DFT results

## Ba2ZnSe3 (Pnma)
r2SCAN+rVV10 results
one-dimensional r.m.s. amplitude of vibration of barium atoms at 298 K: 0.105 angstrom
one-dimensional r.m.s. amplitude of vibration of zinc atoms at 298 K: 0.110 angstrom
one-dimensional r.m.s. amplitude of vibration of selenium atoms at 298 K: 0.102 angstrom

## monoclinic KAlF<sub>4</sub> (potassium aluminium tetrafluoride) (P2<sub>1</sub>/m)
r²SCAN results
one-dimensional r.m.s. amplitude of vibration of potassium atoms at 298 K: 0.125 angstrom
one-dimensional r.m.s. amplitude of vibration of aluminum atoms at 298 K: 0.080 angstrom
one-dimensional r.m.s. amplitude of vibration of fluorine atoms at 298 K: 0.118 angstrom

## La4O4S3 (Amm2)
r²SCAN results
one-dimensional r.m.s. amplitude of vibration of lanthanum atoms at 298 K: 0.075 angstrom
one-dimensional r.m.s. amplitude of vibration of oxygen atoms at 298 K: 0.086 angstrom
one-dimensional r.m.s. amplitude of vibration of sulfur atoms at 298 K: 0.106 angstrom

## monoclinic CdV<sub>2</sub>O<sub>6</sub> (cadmium metavanadate) (C2/m)
r²SCAN results
one-dimensional r.m.s. amplitude of vibration of cadmium atoms at 298 K: 0.098 angstrom
one-dimensional r.m.s. amplitude of vibration of vanadium atoms at 298 K: 0.083 angstrom
one-dimensional r.m.s. amplitude of vibration of oxygen atoms at 298 K: 0.116 angstrom

## Sn3Ge (P-4m2)
r²SCAN results
one-dimensional r.m.s. amplitude of vibration of tin atoms at 298 K: 0.110 angstrom
one-dimensional r.m.s. amplitude of vibration of germanium atoms at 298 K: 0.108 angstrom

## hexagonal Ba<sub>3</sub>Ga<sub>2</sub>Al<sub>3</sub> (P6<sub>3</sub>/mmc)
r²SCAN results
one-dimensional r.m.s. amplitude of vibration of barium atoms at 298 K: 0.154 angstrom
one-dimensional r.m.s. amplitude of vibration of gallium atoms at 298 K: 0.109 angstrom
one-dimensional r.m.s. amplitude of vibration of aluminum atoms at 298 K: 0.107 angstrom

## β-nickelous oxalate
r2SCAN+U results
one-dimensional r.m.s. amplitude of vibration of nickel atoms at 298 K: 0.081 angstrom
one-dimensional r.m.s. amplitude of vibration of carbon atoms at 298 K: 0.076 angstrom
one-dimensional r.m.s. amplitude of vibration of oxygen atoms at 298 K: 0.088 angstrom

## hexagonal MoBr<sub>3</sub> (molybdenum(III) bromide) (P6<sub>3</sub>/mcm)
r2SCAN+U+rVV10 results
one-dimensional r.m.s. amplitude of vibration of molybdenum atoms at 298 K: 0.139 angstrom
one-dimensional r.m.s. amplitude of vibration of bromine atoms at 298 K: 0.160 angstrom